a-Si3N4 slab terminated by NH2 (4.3 nm⁻²) and NH (4.3 nm⁻²), reaction SiMe2Cl2 → SiC2H6Cl* + Cl* (SiMe2Cl2 = dichlorodimethylsilane), simulation cell cross-section 1.16 nm²
functional: r²SCAN+rVV10
remark: one patch of a glass that a learned potential made; the slab has a lower form
Bader partial charge on the reacting N atom in the transition-state structure: -1.62 e
Bader partial charge on the reacting Si atom in the transition-state structure: 2.91 e
Bader partial charge on the reacting Cl atom in the transition-state structure: -0.79 e